Calculated properties

Calculations on a surface Ti atom (bonded to 5 N, and to Cl of the adsorbate; 0.1 Å below the adsorbate-free surface's top heavy atom; one of 3 alike) beside intact adsorbed Si(nPr)Cl3 on clean (100) surface of TiN (areal coverage of 0.86 per square nanometer) with r2SCAN on r2SCAN+rVV10 geometries (remark: at best metastable, as a reacted form is lower; a bond of the surface opens) yield a ground-state q$_{Bader}$(Ti) of 1.84 e, a final-state partial charge on Ti from Bader analysis, including the charge of the core hole of 1.46 e and an initial-state ΔBE(Ti 2p3/2) range across like atoms (max − min) of 0.06 eV.